DFT results

## low-cristobalite SiO₂(101) (single-silanol coverage: 4.9 nm⁻²), band of the O-H stretch of hydrogen-bonded OH bonded to Si (one mode per cell) at the reacting site after the step Hf-O-H* + Hf(NMe2)4 → Hf-O-Hf(NMe2)3* + HNMe2 (earlier: HfCl4 binds at O-H and loses Cl as HCl, then H2O replaces the grafted group's Cl with OH, releasing HCl (three times)), 1.6 nm² surface cell
rev-vdW-DF2 results
remark: the product may have lower forms
mean length of the stretching bonds: 1.085 Å